Task: estimate the DFT-r2SCAN result for PbTi2O5 (Pbam, no. 55).
Answer: cell volume per atom 12.7 A^3/atom

Q: What does r²SCAN+rVV10 give for Cu2InAlSeS3 (P1)?
A: The cell volume per atom is 20.3 A^3/atom.

Task: estimate the DFT-r2SCAN result for AlS (aluminum monosulfide) (Pnnm, no. 58).
Answer: cell volume per atom 23.8 A^3/atom

Q: What does DFT-r2SCAN give for Ti6Sn2C (P-3m1, no. 164)?
A: The cell volume per atom is 16.5 A^3/atom.

Q: What does DFT-r2SCAN give for CaCdZnSb2 (P3m1, no. 156)?
A: The cell volume per atom is 27.3 A^3/atom.

Q: What does DFT-r2SCAN give for YSeS (P21/c, no. 14)?
A: The cell volume per atom is 21.8 A^3/atom.

Task: estimate the DFT-r2SCAN result for Sc8O7N (Fm-3m, no. 225).
Answer: cell volume per atom 11.0 A^3/atom

Q: What does r²SCAN+rVV10 give for HgSe3 (C2)?
A: The cell volume per atom is 26.4 A^3/atom.

Task: estimate the DFT-HSE06 result for K3TmO3 (C2/m, no. 12).
Answer: cell volume per atom 21.4 A^3/atom

Q: What does r²SCANh give for LiInSnGeN4 (Pc)?
A: The cell volume per atom is 13.0 A^3/atom.

Task: estimate the DFT-HSE06 result for Al2TiO5 (Cm).
Answer: cell volume per atom 9.8 A^3/atom

Task: estimate the r²SCAN+rVV10 result for Li3Y4MgSn4Bi4 (P-42m, no. 111).
Answer: cell volume per atom 25.4 A^3/atom